DD-PBE0 on HSE06 geometries gives a vacancy of Sn in rutile SnO2 (P42/mnm) (charge -2, spin 1, about Ci symmetry, nucleus: Sn with 6 O at 1.96 to 2.10 Å, 3.83 Å from the atom with the most spin, mean of 2 alike) (remark: this charge is never the stable one; the isotropic part lacks core polarization) an isotropic ¹¹⁹Sn hyperfine coupling constant A_iso of 7.63 MHz and an anisotropic part (A∥ − a)/2 of the ¹¹⁹Sn hyperfine interaction of -0.23 MHz.